First-principles data

Calculations on TaSTe (F4̄3m, #216) with HSE12 yield a cell volume per atom of 24.4 Å3/atom.

With HISS, we obtain for YCuOTe (P4/nmm, #129) a computed Eg of 2.42 eV.

Calculations on intermetallic MoPd₄ (R3̄m, #166) with HSE06 yield a frequency of the lowest Γ-point optical mode (negative values denote imaginary frequencies) of 52.91 cm^-1.

With HSE06, we obtain for Ca₃Zn₃BiP₂H₃ (R3, #146) a computed minimum direct energy gap of 2.498 eV.